Computed values

At the r2SCAN+rVV10 level, BaCuCrTe₃ [P2₁/m] (at 300 K) shows a median phonon MFP for thermal transport of 27 nm, a median group speed of heat-conducting phonon modes of 1.7 km/s and a median relaxation time of heat-carrying phonons of 14 ps. According to r2SCAN+U+rVV10, rhombohedral chromium triiodide (at 300 K) has a median phonon MFP for thermal transport of 25 nm, a median group speed of heat-conducting phonon modes of 1.4 km/s and a median relaxation time of heat-carrying phonons of 16 ps.